Computed values

Formula & Case & Method & Remark & Shortest bond from adsorbate H to surface Hf [Å] & Shortest hydrogen bond (O-H···N, from the surface's H to the acceptor) [Å] & Largest change in Si-N bond length on adsorption [Å] & Largest change in C-N bond length on adsorption [Å] \\
\hline
SiMe3(NEt2) adsorbed on amorphous HfO2 with 6.7 OH per nm² & molecular adsorption, coverage 0.84 nm⁻² & r²SCAN+rVV10 & one small patch, and a learned potential made the glass & 2.71 & 1.88 & 0.040 & 0.020 \\